Relaxed structures from a DFT study of interstitial C at the ⟨100⟩ edge dislocation in Ta (Im-3m)

They can include metastable forms and reference structures, such as a clean host or a free molecule. Learned potentials proposed many of the starting structures, and made any amorphous part.

The defect in the dipole's cell (CTa408), relaxed in PBEsol with the first 196 atoms held:
409
Lattice="28.0768 0 0 0.112 27.8346 2.3206 0 0 9.2825" pbc="T T T"
Ta 1.74 1.215 2.318
Ta 5.327 1.472 2.318
Ta 27.883 3.274 2.318
Ta 3.347 3.497 2.319
Ta 7.019 3.828 2.317
Ta 26.097 5.458 2.318
Ta 1.37 5.593 2.318
Ta 4.778 5.749 2.321
Ta 9.258 5.774 2.313
Ta 21.106 7.659 2.319
Ta 24.381 7.711 2.319
Ta 14.589 7.81 2.318
Ta 27.636 7.831 2.318
Ta 2.739 8.019 2.319
Ta 11.427 8.005 2.315
Ta 5.71 8.284 2.317
Ta 8.484 8.375 2.315
Ta 19.503 10.005 2.319
Ta 22.727 10.01 2.32
Ta 16.317 10.117 2.317
Ta 25.921 10.127 2.32
Ta 0.963 10.323 2.319
Ta 13.211 10.316 2.317
Ta 4.005 10.595 2.318
Ta 10.188 10.617 2.316
Ta 7.082 10.804 2.316
Ta 21.123 12.34 2.32
Ta 17.958 12.429 2.319
Ta 24.292 12.435 2.32
Ta 14.852 12.637 2.318
Ta 27.404 12.641 2.318
Ta 2.404 12.882 2.318
Ta 11.787 12.89 2.317
Ta 5.515 13.109 2.318
Ta 8.672 13.114 2.316
Ta 25.821 14.953 2.319
Ta 0.821 15.194 2.319
Ta 3.933 15.4 2.317
Ta 10.266 15.406 2.318
Ta 7.101 15.495 2.317
Ta 27.261 17.512 2.319
Ta 2.303 17.708 2.317
Ta 5.497 17.825 2.317
Ta 0.589 20.003 2.319
Ta 3.844 20.124 2.318
Ta 2.127 22.377 2.32
Ta 5.461 22.47 2.318
Ta 3.756 24.713 2.319
Ta 1.984 26.882 2.318
Ta 5.442 27.041 2.318
Ta 28.016 1.079 4.639
Ta 3.553 1.359 4.638
Ta 7.043 1.525 4.638
Ta 1.551 3.376 4.639
Ta 5.207 3.688 4.639
Ta 27.765 5.52 4.638
Ta 3.053 5.663 4.64
Ta 6.778 5.936 4.645
Ta 19.47 7.666 4.639
Ta 22.744 7.674 4.64
Ta 26.014 7.767 4.639
Ta 1.161 7.909 4.639
Ta 12.992 7.902 4.637
Ta 4.266 8.111 4.638
Ta 9.918 8.076 4.635
Ta 7.119 8.6 4.637
Ta 17.903 10.046 4.639
Ta 21.115 9.994 4.641
Ta 24.33 10.056 4.641
Ta 14.75 10.207 4.638
Ta 27.495 10.216 4.64
Ta 2.487 10.444 4.639
Ta 11.692 10.442 4.636
Ta 5.509 10.768 4.638
Ta 8.679 10.779 4.637
Ta 19.537 12.363 4.64
Ta 22.71 12.371 4.641
Ta 16.396 12.52 4.639
Ta 25.858 12.526 4.64
Ta 0.867 12.76 4.639
Ta 13.315 12.758 4.638
Ta 3.943 13.016 4.638
Ta 10.246 13.026 4.637
Ta 7.096 13.143 4.637
Ta 24.281 14.818 4.64
Ta 27.358 15.074 4.639
Ta 2.367 15.309 4.639
Ta 5.514 15.464 4.637
Ta 8.687 15.472 4.638
Ta 0.729 17.618 4.639
Ta 3.894 17.779 4.637
Ta 7.109 17.841 4.638
Ta 2.21 20.068 4.639
Ta 5.48 20.161 4.638
Ta 3.793 22.427 4.64
Ta 2.06 24.647 4.64
Ta 5.441 24.76 4.639
Ta 3.726 26.98 4.638
Ta 1.74 1.215 6.959
Ta 5.327 1.472 6.959
Ta 27.883 3.274 6.959
Ta 3.347 3.497 6.96
Ta 7.019 3.828 6.959
Ta 26.097 5.458 6.959
Ta 1.37 5.593 6.959
Ta 4.778 5.749 6.962
Ta 9.258 5.774 6.954
Ta 21.106 7.659 6.961
Ta 24.381 7.711 6.96
Ta 14.589 7.81 6.959
Ta 27.636 7.831 6.959
Ta 2.739 8.019 6.96
Ta 11.427 8.005 6.956
Ta 5.71 8.284 6.958
Ta 8.484 8.375 6.956
Ta 19.503 10.005 6.96
Ta 22.727 10.01 6.962
Ta 16.317 10.117 6.959
Ta 25.921 10.127 6.961
Ta 0.963 10.323 6.96
Ta 13.211 10.316 6.958
Ta 4.005 10.595 6.959
Ta 10.188 10.617 6.957
Ta 7.082 10.804 6.958
Ta 21.123 12.34 6.962
Ta 17.958 12.429 6.96
Ta 24.292 12.435 6.961
Ta 14.852 12.637 6.959
Ta 27.404 12.641 6.96
Ta 2.404 12.882 6.959
Ta 11.787 12.89 6.958
Ta 5.515 13.109 6.959
Ta 8.672 13.114 6.957
Ta 25.821 14.953 6.96
Ta 0.821 15.194 6.96
Ta 3.933 15.4 6.958
Ta 10.266 15.406 6.959
Ta 7.101 15.495 6.958
Ta 27.261 17.512 6.96
Ta 2.303 17.708 6.959
Ta 5.497 17.825 6.958
Ta 0.589 20.003 6.96
Ta 3.844 20.124 6.959
Ta 2.127 22.377 6.961
Ta 5.461 22.47 6.96
Ta 3.756 24.713 6.96
Ta 1.984 26.882 6.959
Ta 5.442 27.041 6.959
Ta 28.016 1.079 9.28
Ta 3.553 1.359 9.279
Ta 7.043 1.525 9.279
Ta 1.551 3.376 9.28
Ta 5.206 3.688 9.28
Ta 27.765 5.52 9.279
Ta 3.053 5.663 9.281
Ta 6.778 5.936 9.285
Ta 19.47 7.666 9.28
Ta 22.744 7.674 9.281
Ta 26.014 7.767 9.28
Ta 1.161 7.909 9.28
Ta 12.992 7.902 9.277
Ta 4.266 8.111 9.279
Ta 9.918 8.076 9.276
Ta 7.119 8.6 9.277
Ta 17.903 10.046 9.279
Ta 21.115 9.994 9.281
Ta 24.33 10.056 9.282
Ta 14.75 10.207 9.279
Ta 27.495 10.216 9.28
Ta 2.487 10.444 9.28
Ta 11.692 10.442 9.277
Ta 5.509 10.768 9.279
Ta 8.679 10.779 9.277
Ta 19.537 12.363 9.281
Ta 22.71 12.371 9.282
Ta 16.395 12.52 9.279
Ta 25.858 12.526 9.28
Ta 0.867 12.76 9.28
Ta 13.315 12.758 9.279
Ta 3.943 13.016 9.279
Ta 10.246 13.026 9.278
Ta 7.096 13.143 9.278
Ta 24.282 14.818 9.281
Ta 27.358 15.074 9.28
Ta 2.367 15.309 9.279
Ta 5.514 15.464 9.278
Ta 8.687 15.472 9.279
Ta 0.729 17.618 9.28
Ta 3.894 17.779 9.278
Ta 7.109 17.841 9.278
Ta 2.21 20.068 9.28
Ta 5.48 20.161 9.279
Ta 3.793 22.427 9.28
Ta 2.06 24.647 9.28
Ta 5.441 24.76 9.28
Ta 3.726 26.98 9.279
Ta 17.528 24.292 2.224
Ta 19.377 0.767 2.318
Ta 22.791 0.798 2.319
Ta 15.965 0.906 2.32
Ta 26.246 0.957 2.319
Ta 12.296 1.252 2.318
Ta 8.722 1.507 2.317
Ta 17.717 3.097 2.319
Ta 21.095 3.051 2.319
Ta 24.47 3.126 2.318
Ta 14.316 3.247 2.319
Ta 10.695 3.543 2.318
Ta 19.434 5.348 2.319
Ta 16.109 5.432 2.319
Ta 22.764 5.368 2.319
Ta 12.766 5.574 2.317
Ta 17.836 7.696 2.318
Ta 19.552 14.718 2.321
Ta 22.711 14.722 2.319
Ta 16.436 14.943 2.319
Ta 13.372 15.197 2.32
Ta 21.148 17.02 2.321
Ta 18.032 17.211 2.322
Ta 24.221 17.236 2.32
Ta 15.013 17.52 2.32
Ta 11.907 17.716 2.322
Ta 8.72 17.827 2.318
Ta 19.739 19.428 2.332
Ta 22.519 19.548 2.317
Ta 16.802 19.836 2.305
Ta 25.493 19.811 2.321
Ta 13.635 20.022 2.325
Ta 10.381 20.134 2.322
Ta 7.115 20.173 2.317
Ta 23.478 22.074 2.334
Ta 26.861 22.241 2.318
Ta 15.446 22.268 2.326
Ta 12.105 22.392 2.323
Ta 8.781 22.479 2.32
Ta 21.253 24 2.337
Ta 24.888 24.342 2.318
Ta 0.344 24.56 2.318
Ta 13.865 24.599 2.348
Ta 10.499 24.734 2.319
Ta 7.129 24.782 2.318
Ta 19.517 26.337 2.33
Ta 22.914 26.372 2.323
Ta 15.896 26.605 2.322
Ta 26.493 26.622 2.32
Ta 12.244 26.94 2.327
Ta 8.832 27.062 2.319
Ta 19.001 22.033 2.351
Ta 21.091 0.771 4.634
Ta 24.507 0.861 4.638
Ta 14.158 1.067 4.631
Ta 10.453 1.437 4.634
Ta 19.401 3.056 4.636
Ta 22.787 3.079 4.637
Ta 16.029 3.164 4.638
Ta 26.166 3.192 4.638
Ta 12.561 3.356 4.636
Ta 8.784 3.806 4.637
Ta 21.1 5.346 4.637
Ta 17.77 5.387 4.641
Ta 24.431 5.41 4.638
Ta 14.439 5.503 4.638
Ta 11.099 5.63 4.636
Ta 16.206 7.749 4.639
Ta 21.128 14.688 4.641
Ta 17.977 14.808 4.641
Ta 14.909 15.079 4.639
Ta 11.828 15.314 4.639
Ta 19.544 17.052 4.641
Ta 22.716 17.062 4.64
Ta 16.531 17.393 4.641
Ta 25.739 17.387 4.639
Ta 13.476 17.632 4.64
Ta 10.321 17.787 4.639
Ta 21.108 19.23 4.641
Ta 23.963 19.715 4.639
Ta 18.296 19.763 4.642
Ta 15.247 19.942 4.641
Ta 27.069 19.921 4.639
Ta 12.012 20.083 4.639
Ta 8.749 20.166 4.639
Ta 21.464 21.886 4.635
Ta 17.146 22.228 4.641
Ta 25.188 22.164 4.638
Ta 0.465 22.314 4.64
Ta 13.786 22.333 4.639
Ta 10.446 22.441 4.638
Ta 7.12 22.49 4.639
Ta 19.449 24.022 4.639
Ta 23.033 24.149 4.638
Ta 15.654 24.492 4.64
Ta 26.68 24.459 4.638
Ta 12.187 24.671 4.639
Ta 8.816 24.774 4.639
Ta 21.19 26.31 4.639
Ta 17.755 26.38 4.64
Ta 24.686 26.483 4.639
Ta 0.212 26.757 4.638
Ta 14.052 26.791 4.639
Ta 10.532 27.013 4.639
Ta 7.137 27.071 4.639
Ta 17.682 0.824 4.653
Ta 19.002 22.031 6.94
Ta 23.479 22.074 6.939
Ta 21.253 24 6.94
Ta 13.866 24.598 6.931
Ta 19.517 26.337 6.948
Ta 12.245 26.94 6.95
Ta 19.416 0.814 6.96
Ta 22.793 0.803 6.96
Ta 15.939 0.942 6.96
Ta 26.244 0.958 6.96
Ta 12.282 1.271 6.959
Ta 8.722 1.505 6.959
Ta 17.719 3.106 6.96
Ta 21.098 3.057 6.96
Ta 24.473 3.127 6.959
Ta 14.315 3.255 6.96
Ta 10.689 3.547 6.958
Ta 16.107 5.441 6.96
Ta 19.438 5.359 6.961
Ta 22.763 5.367 6.96
Ta 12.768 5.572 6.958
Ta 17.836 7.697 6.96
Ta 19.552 14.717 6.961
Ta 22.711 14.722 6.961
Ta 16.435 14.943 6.962
Ta 13.372 15.197 6.959
Ta 21.148 17.02 6.96
Ta 18.032 17.21 6.96
Ta 24.221 17.237 6.958
Ta 15.013 17.52 6.961
Ta 11.906 17.716 6.958
Ta 8.72 17.827 6.959
Ta 19.739 19.427 6.952
Ta 22.519 19.549 6.964
Ta 16.801 19.835 6.98
Ta 25.494 19.811 6.958
Ta 13.635 20.023 6.955
Ta 10.381 20.134 6.956
Ta 7.115 20.173 6.959
Ta 26.861 22.241 6.96
Ta 15.446 22.267 6.955
Ta 12.105 22.393 6.955
Ta 8.781 22.479 6.957
Ta 24.888 24.342 6.958
Ta 0.344 24.56 6.96
Ta 10.499 24.734 6.959
Ta 7.129 24.782 6.958
Ta 22.915 26.372 6.955
Ta 15.897 26.605 6.958
Ta 26.493 26.622 6.959
Ta 8.832 27.062 6.958
Ta 17.528 24.292 7.055
Ta 17.682 0.824 9.267
Ta 21.092 0.771 9.286
Ta 24.507 0.861 9.283
Ta 14.158 1.067 9.289
Ta 10.452 1.437 9.283
Ta 19.401 3.057 9.285
Ta 22.787 3.079 9.282
Ta 16.029 3.164 9.282
Ta 26.166 3.192 9.28
Ta 12.561 3.356 9.282
Ta 8.784 3.806 9.28
Ta 21.1 5.346 9.283
Ta 17.77 5.387 9.281
Ta 24.431 5.41 9.28
Ta 14.439 5.502 9.282
Ta 11.099 5.63 9.278
Ta 16.206 7.75 9.281
Ta 21.129 14.688 9.282
Ta 17.977 14.805 9.282
Ta 14.907 15.076 9.281
Ta 11.829 15.315 9.28
Ta 19.545 17.048 9.283
Ta 22.719 17.059 9.281
Ta 16.531 17.389 9.282
Ta 25.739 17.387 9.28
Ta 13.471 17.626 9.281
Ta 10.321 17.787 9.281
Ta 21.099 19.222 9.282
Ta 18.328 19.737 9.284
Ta 23.967 19.71 9.281
Ta 15.215 19.911 9.283
Ta 27.066 19.925 9.28
Ta 12.011 20.084 9.28
Ta 8.752 20.165 9.28
Ta 21.618 21.849 9.274
Ta 17.09 22.198 9.282
Ta 25.169 22.165 9.279
Ta 0.461 22.314 9.281
Ta 13.746 22.305 9.28
Ta 10.444 22.446 9.28
Ta 7.124 22.489 9.28
Ta 19.641 23.966 9.279
Ta 23.038 24.16 9.279
C 17.541 24.305 9.281
Ta 15.431 24.541 9.281
Ta 26.675 24.457 9.279
Ta 12.192 24.676 9.28
Ta 8.817 24.773 9.28
Ta 21.21 26.327 9.279
Ta 17.79 26.426 9.281
Ta 24.687 26.485 9.28
Ta 0.208 26.757 9.279
Ta 13.979 26.859 9.28
Ta 10.532 27.014 9.28
Ta 7.141 27.07 9.28

The defect in the dipole's cell (CTa408), relaxed in PBEsol with the first 198 atoms held:
409
Lattice="28.0768 0 0 0.112 27.8346 2.3206 0 0 9.2825" pbc="T T T"
Ta 1.74 1.215 2.318
Ta 5.327 1.472 2.318
Ta 8.729 1.502 2.318
Ta 3.347 3.497 2.319
Ta 7.019 3.828 2.317
Ta 26.097 5.458 2.318
Ta 1.37 5.593 2.318
Ta 4.778 5.749 2.321
Ta 9.258 5.774 2.313
Ta 17.836 7.697 2.318
Ta 21.106 7.659 2.319
Ta 24.381 7.711 2.319
Ta 14.589 7.81 2.318
Ta 27.636 7.831 2.318
Ta 2.739 8.019 2.319
Ta 11.427 8.005 2.315
Ta 5.71 8.284 2.317
Ta 8.484 8.375 2.315
Ta 19.503 10.005 2.319
Ta 22.727 10.01 2.32
Ta 16.317 10.117 2.317
Ta 25.921 10.127 2.32
Ta 0.963 10.323 2.319
Ta 13.211 10.316 2.317
Ta 4.005 10.595 2.318
Ta 10.188 10.617 2.316
Ta 7.082 10.804 2.316
Ta 21.123 12.34 2.32
Ta 17.958 12.429 2.319
Ta 24.292 12.435 2.32
Ta 14.852 12.637 2.318
Ta 27.404 12.641 2.318
Ta 2.404 12.882 2.318
Ta 11.787 12.89 2.317
Ta 5.515 13.109 2.318
Ta 8.672 13.114 2.316
Ta 0.821 15.194 2.319
Ta 3.933 15.4 2.317
Ta 10.266 15.406 2.318
Ta 7.101 15.495 2.317
Ta 2.303 17.708 2.317
Ta 5.497 17.825 2.317
Ta 8.721 17.83 2.318
Ta 3.844 20.124 2.318
Ta 7.118 20.176 2.318
Ta 5.461 22.47 2.318
Ta 3.756 24.713 2.319
Ta 7.131 24.783 2.318
Ta 5.442 27.041 2.318
Ta 3.553 1.359 4.638
Ta 7.043 1.525 4.638
Ta 1.551 3.376 4.639
Ta 5.207 3.688 4.639
Ta 8.789 3.801 4.638
Ta 27.765 5.52 4.638
Ta 11.097 5.629 4.637
Ta 3.053 5.663 4.64
Ta 6.778 5.936 4.645
Ta 16.206 7.748 4.639
Ta 22.744 7.674 4.64
Ta 26.014 7.767 4.639
Ta 1.161 7.909 4.639
Ta 12.992 7.902 4.637
Ta 4.266 8.111 4.638
Ta 9.918 8.076 4.635
Ta 7.119 8.6 4.637
Ta 17.903 10.046 4.639
Ta 21.115 9.994 4.641
Ta 24.33 10.056 4.641
Ta 14.75 10.207 4.638
Ta 27.495 10.216 4.64
Ta 2.487 10.444 4.639
Ta 11.692 10.442 4.636
Ta 5.509 10.768 4.638
Ta 8.679 10.779 4.637
Ta 19.537 12.363 4.64
Ta 22.71 12.371 4.641
Ta 16.396 12.52 4.639
Ta 25.858 12.526 4.64
Ta 0.867 12.76 4.639
Ta 13.315 12.758 4.638
Ta 3.943 13.016 4.638
Ta 10.246 13.026 4.637
Ta 7.096 13.143 4.637
Ta 27.358 15.074 4.639
Ta 2.367 15.309 4.639
Ta 11.829 15.316 4.639
Ta 5.514 15.464 4.637
Ta 8.687 15.472 4.638
Ta 0.729 17.618 4.639
Ta 3.894 17.779 4.637
Ta 7.109 17.841 4.638
Ta 2.21 20.068 4.639
Ta 5.48 20.161 4.638
Ta 3.793 22.427 4.64
Ta 7.124 22.491 4.639
Ta 5.441 24.76 4.639
Ta 3.726 26.98 4.638
Ta 7.143 27.07 4.639
Ta 1.74 1.215 6.959
Ta 5.327 1.472 6.959
Ta 8.729 1.501 6.959
Ta 3.347 3.497 6.96
Ta 7.019 3.828 6.959
Ta 26.097 5.458 6.959
Ta 1.37 5.593 6.959
Ta 4.778 5.749 6.962
Ta 9.258 5.774 6.954
Ta 17.836 7.697 6.96
Ta 21.106 7.659 6.961
Ta 24.381 7.711 6.96
Ta 14.589 7.81 6.959
Ta 27.636 7.831 6.959
Ta 2.739 8.019 6.96
Ta 11.427 8.005 6.956
Ta 5.71 8.284 6.958
Ta 8.484 8.375 6.956
Ta 19.503 10.005 6.96
Ta 22.727 10.01 6.962
Ta 16.317 10.117 6.959
Ta 25.921 10.127 6.961
Ta 0.963 10.323 6.96
Ta 13.211 10.316 6.958
Ta 4.005 10.595 6.959
Ta 10.188 10.617 6.957
Ta 7.082 10.804 6.958
Ta 21.123 12.34 6.962
Ta 17.958 12.429 6.96
Ta 24.292 12.435 6.961
Ta 14.852 12.637 6.959
Ta 27.404 12.641 6.96
Ta 2.404 12.882 6.959
Ta 11.787 12.89 6.958
Ta 5.515 13.109 6.959
Ta 8.672 13.114 6.957
Ta 0.821 15.194 6.96
Ta 3.933 15.4 6.958
Ta 10.266 15.406 6.959
Ta 7.101 15.495 6.958
Ta 2.303 17.708 6.959
Ta 5.497 17.825 6.958
Ta 8.721 17.83 6.959
Ta 3.844 20.124 6.959
Ta 7.118 20.176 6.959
Ta 5.461 22.47 6.96
Ta 3.756 24.713 6.96
Ta 7.131 24.783 6.959
Ta 5.442 27.041 6.959
Ta 3.553 1.359 9.279
Ta 7.043 1.525 9.279
Ta 1.551 3.376 9.28
Ta 5.206 3.688 9.28
Ta 8.789 3.801 9.279
Ta 27.765 5.52 9.279
Ta 11.097 5.629 9.277
Ta 3.053 5.663 9.281
Ta 6.778 5.936 9.285
Ta 16.206 7.748 9.28
Ta 22.744 7.674 9.281
Ta 26.014 7.767 9.28
Ta 1.161 7.909 9.28
Ta 12.992 7.902 9.277
Ta 4.266 8.111 9.279
Ta 9.918 8.076 9.276
Ta 7.119 8.6 9.277
Ta 17.903 10.046 9.279
Ta 21.115 9.994 9.281
Ta 24.33 10.056 9.282
Ta 14.75 10.207 9.279
Ta 27.495 10.216 9.28
Ta 2.487 10.444 9.28
Ta 11.692 10.442 9.277
Ta 5.509 10.768 9.279
Ta 8.679 10.779 9.277
Ta 19.537 12.363 9.281
Ta 22.71 12.371 9.282
Ta 16.395 12.52 9.279
Ta 25.858 12.526 9.28
Ta 0.867 12.76 9.28
Ta 13.315 12.758 9.279
Ta 3.943 13.016 9.279
Ta 10.246 13.026 9.278
Ta 7.096 13.143 9.278
Ta 27.358 15.074 9.28
Ta 2.367 15.309 9.279
Ta 11.829 15.316 9.28
Ta 5.514 15.464 9.278
Ta 8.687 15.472 9.279
Ta 0.729 17.618 9.28
Ta 3.894 17.779 9.278
Ta 7.109 17.841 9.278
Ta 2.21 20.068 9.28
Ta 5.48 20.161 9.279
Ta 3.793 22.427 9.28
Ta 7.125 22.491 9.279
Ta 5.441 24.76 9.28
Ta 3.726 26.98 9.279
Ta 7.143 27.07 9.279
Ta 19.387 0.756 2.304
Ta 22.782 0.795 2.322
Ta 15.952 0.917 2.326
Ta 26.252 0.966 2.32
Ta 12.291 1.259 2.32
Ta 21.087 3.041 2.321
Ta 17.722 3.092 2.32
Ta 24.466 3.125 2.32
Ta 14.315 3.253 2.321
Ta 27.885 3.279 2.319
Ta 10.693 3.544 2.318
Ta 16.11 5.436 2.32
Ta 19.435 5.35 2.318
Ta 22.762 5.366 2.321
Ta 12.767 5.573 2.317
Ta 19.55 14.721 2.32
Ta 22.709 14.722 2.319
Ta 16.438 14.943 2.319
Ta 25.819 14.95 2.319
Ta 13.374 15.196 2.318
Ta 21.145 17.027 2.32
Ta 18.035 17.214 2.32
Ta 24.215 17.231 2.318
Ta 15.007 17.515 2.32
Ta 27.261 17.505 2.319
Ta 11.905 17.713 2.319
Ta 19.751 19.43 2.321
Ta 22.514 19.545 2.32
Ta 16.769 19.808 2.322
Ta 25.502 19.798 2.318
Ta 0.597 19.997 2.319
Ta 13.618 20.021 2.319
Ta 10.382 20.132 2.318
Ta 18.835 22.036 2.322
Ta 23.559 22.015 2.316
Ta 15.399 22.228 2.32
Ta 26.873 22.237 2.319
Ta 2.131 22.376 2.319
Ta 12.097 22.397 2.319
Ta 8.785 22.479 2.318
Ta 21.48 23.93 2.318
C 19.383 24.12 2.319
Ta 17.251 24.345 2.321
Ta 24.887 24.337 2.317
Ta 0.353 24.563 2.318
Ta 13.892 24.589 2.319
Ta 10.501 24.735 2.319
Ta 19.505 26.264 2.319
Ta 22.941 26.389 2.318
Ta 26.5 26.628 2.318
Ta 15.825 26.667 2.32
Ta 1.986 26.885 2.317
Ta 12.262 26.93 2.318
Ta 8.838 27.061 2.318
Ta 17.7 0.811 4.64
Ta 21.07 0.751 4.639
Ta 24.502 0.861 4.641
Ta 14.151 1.069 4.639
Ta 28.025 1.087 4.64
Ta 10.461 1.432 4.638
Ta 19.403 3.057 4.64
Ta 22.779 3.073 4.639
Ta 16.03 3.16 4.639
Ta 26.163 3.193 4.639
Ta 12.561 3.358 4.639
Ta 21.098 5.338 4.64
Ta 17.771 5.381 4.64
Ta 24.43 5.409 4.639
Ta 14.44 5.501 4.639
Ta 19.47 7.664 4.639
Ta 21.127 14.692 4.641
Ta 17.98 14.809 4.641
Ta 24.279 14.816 4.64
Ta 14.91 15.074 4.64
Ta 19.544 17.063 4.641
Ta 22.709 17.068 4.643
Ta 16.534 17.39 4.642
Ta 25.734 17.382 4.64
Ta 13.473 17.623 4.643
Ta 10.319 17.785 4.64
Ta 21.093 19.256 4.644
Ta 23.965 19.707 4.642
Ta 18.302 19.774 4.623
Ta 15.222 19.925 4.648
Ta 27.078 19.915 4.642
Ta 12.005 20.078 4.643
Ta 8.749 20.166 4.639
Ta 25.208 22.15 4.648
Ta 0.474 22.314 4.64
Ta 13.759 22.324 4.646
Ta 10.442 22.445 4.64
Ta 19.434 24.034 4.554
Ta 26.685 24.461 4.636
Ta 2.066 24.648 4.639
Ta 12.186 24.672 4.639
Ta 8.819 24.775 4.638
Ta 21.21 26.305 4.648
Ta 17.732 26.407 4.646
Ta 24.702 26.499 4.645
Ta 0.217 26.76 4.638
Ta 14.025 26.802 4.648
Ta 10.538 27.012 4.639
Ta 21.567 21.913 4.709
Ta 17.092 22.214 4.654
Ta 23.117 24.163 4.659
Ta 15.59 24.499 4.663
Ta 19.386 0.756 6.975
Ta 22.781 0.796 6.958
Ta 15.951 0.917 6.953
Ta 26.252 0.966 6.96
Ta 12.291 1.258 6.956
Ta 21.087 3.041 6.959
Ta 17.722 3.092 6.958
Ta 24.466 3.125 6.958
Ta 14.316 3.252 6.957
Ta 27.885 3.279 6.958
Ta 10.692 3.544 6.959
Ta 16.11 5.436 6.958
Ta 19.436 5.35 6.961
Ta 22.761 5.365 6.959
Ta 12.767 5.573 6.958
Ta 19.553 14.725 6.962
Ta 22.706 14.727 6.96
Ta 16.439 14.946 6.961
Ta 25.819 14.949 6.96
Ta 13.373 15.194 6.959
Ta 21.135 17.042 6.961
Ta 18.04 17.223 6.962
Ta 24.214 17.234 6.96
Ta 15.018 17.516 6.961
Ta 27.264 17.502 6.96
Ta 11.905 17.711 6.96
Ta 19.726 19.489 6.962
Ta 22.513 19.556 6.961
Ta 16.804 19.832 6.962
Ta 25.503 19.797 6.96
Ta 0.599 19.995 6.96
Ta 13.623 20.012 6.96
Ta 10.379 20.132 6.96
Ta 18.953 22.104 6.963
Ta 23.516 22.066 6.959
Ta 26.878 22.231 6.96
Ta 15.44 22.252 6.961
Ta 2.134 22.376 6.96
Ta 12.1 22.389 6.959
Ta 8.781 22.481 6.959
Ta 21.241 23.98 6.96
Ta 17.492 24.306 6.961
Ta 24.928 24.349 6.959
Ta 0.352 24.563 6.959
Ta 13.884 24.586 6.961
Ta 10.498 24.735 6.96
Ta 19.503 26.291 6.961
Ta 22.915 26.362 6.96
Ta 15.899 26.607 6.96
Ta 26.51 26.634 6.959
Ta 1.989 26.884 6.958
Ta 12.253 26.929 6.959
Ta 8.835 27.062 6.959
Ta 21.565 21.914 9.206
Ta 17.673 0.841 9.281
Ta 21.095 0.78 9.281
Ta 24.505 0.867 9.281
Ta 14.137 1.088 9.28
Ta 28.021 1.086 9.281
Ta 10.464 1.43 9.279
Ta 19.402 3.054 9.281
Ta 22.78 3.076 9.28
Ta 16.028 3.167 9.28
Ta 26.165 3.194 9.28
Ta 12.556 3.363 9.279
Ta 21.1 5.345 9.281
Ta 17.768 5.388 9.281
Ta 24.427 5.408 9.28
Ta 14.442 5.5 9.28
Ta 19.47 7.664 9.281
Ta 21.127 14.692 9.281
Ta 17.979 14.809 9.281
Ta 24.278 14.816 9.28
Ta 14.91 15.075 9.28
Ta 19.545 17.063 9.281
Ta 22.708 17.068 9.276
Ta 16.534 17.391 9.281
Ta 25.734 17.382 9.278
Ta 13.472 17.623 9.278
Ta 10.318 17.785 9.28
Ta 21.093 19.256 9.279
Ta 23.964 19.707 9.278
Ta 18.301 19.773 9.301
Ta 15.222 19.926 9.276
Ta 27.078 19.915 9.279
Ta 12.005 20.077 9.276
Ta 8.749 20.166 9.28
Ta 17.092 22.213 9.27
Ta 25.209 22.15 9.271
Ta 0.474 22.314 9.281
Ta 13.759 22.325 9.275
Ta 10.442 22.445 9.278
Ta 23.116 24.162 9.259
Ta 15.592 24.498 9.26
Ta 26.686 24.461 9.283
Ta 2.066 24.648 9.28
Ta 12.186 24.672 9.28
Ta 8.819 24.775 9.28
Ta 21.209 26.306 9.272
Ta 17.732 26.407 9.276
Ta 24.702 26.499 9.275
Ta 0.217 26.76 9.28
Ta 14.026 26.801 9.271
Ta 10.538 27.011 9.28
Ta 19.432 24.034 9.368
